Computed values

When a sheet of ZrTiS2Se2 is calculated with HSE06 (remark: doubtful: the step to a band edge, which was taken from another method's bands, may not hold here), the calculated band gap is 0.61 eV. When a 2D sheet of SnTiS$_2$Se$_2$ (with the lattice vectors of SnGeS$_2$Se$_2$) is calculated with PBEsol (remark: doubtful), the work function is 5.82 eV. When h-scandium nitride in P6$_3$/mmc, No. 194 is calculated with B3LYP, the calculated smallest direct gap is 2.724 eV. Measurements on ScN (rock-salt, Fm-3m) find a smallest direct gap of 2.1 eV. We ran MACE-MPA-0 (machine-learned potential) on GaB$_5$P$_6$ in Cm, No. 8 (remark: without LO-TO splitting) and found that its highest zone-center phonon frequency is 570 cm-1. We ran PBEsol on InAlPSb in Pmm2, No. 25 (uniaxial strain ∥ [001]: -3%) and found that its volume is 26.7 Å³/atom. We ran PBE+D3(BJ) on B$_2$NP in Cmm2, No. 35 (at 6 gigapascals) (remark: without LO-TO splitting) and found that its highest zone-center phonon frequency is 1263 cm-1. When Cd$_3$SSe$_2$ in I$\bar{4}$m2, No. 119 is calculated with PET-OMat-S (machine-learned potential), the volume is 28.6 Å³/atom. When Sc2InN3 in P-3m1 is calculated with PET-MAD-S 1.6 (machine-learned potential), the volume is 11.7 Å³/atom. When trivanadium silicide (V$_3$Si) in Fm$\bar{3}$m, No. 225 is calculated with PBEsol, the lowest optical phonon at the zone centre (negative if imaginary) is 181.2 cm⁻¹. When MoAg in Cmmm, No. 65 (uniaxial strain ∥ [100]: +2.4%) is calculated with PBEsol (remark: without LO-TO splitting), the highest zone-center phonon frequency is 211 cm-1. When Mn$_3$Co$_3$Ni$_2$ in P4mm, No. 99 is calculated with LDA (remark: doubtful), the calculated band gap is 0.00 eV. When Mo$_2$MnFe in P4/mmm, No. 123 is calculated with MACE-MPA-0 (machine-learned potential), the volume is 13.4 Å³/atom.